Computed values

DD-PBE0 on HSE06 geometries predicts that the F-Li pair (FO–LiZn) in InGaZnO$_{4}$ (indium gallium zinc oxide) [P2/m] (Ga and Zn ordered in rows, charge +2, spin 1, on the O site with 3 In and 1 Zn at a mean 2.12 Å, about C1 symmetry, nucleus: Li with 4 O at 1.87 to 2.11 Å and 1 F at 2.04 Å, part of the defect, 1.96 Å from the atom with the most spin) has a ⁷Li isotropic hyperfine coupling constant of -2.78 MHz, a dipolar HFCC A$_{dip}$ of ⁷Li (A∥ = A$_{iso}$ + 2A_dip) of 1.54 MHz, an e²qQ/h for ⁷Li of 0.13 MHz and a spin density integrated over the atom's Voronoi cell of -0.007 electrons.
HSE06 gives a Li-for-Hf substitution (LiHf) in monoclinic hafnium dioxide [P2$_{1}$/c] (charge -2, spin 1/2, about C1 symmetry, nucleus: Li with 5 O at 1.93 to 2.27 Å, part of the defect, 2.18 Å from the atom with the most spin) (remark: this charge is never the stable one) a ⁷Li isotropic hyperfine coupling constant of -1.69 MHz, a dipolar HFCC A$_{dip}$ of ⁷Li (A∥ = A$_{iso}$ + 2A_dip) of 2.16 MHz, an e²qQ/h for ⁷Li of -0.08 MHz and a spin density integrated over the atom's Voronoi cell of -0.003 electrons.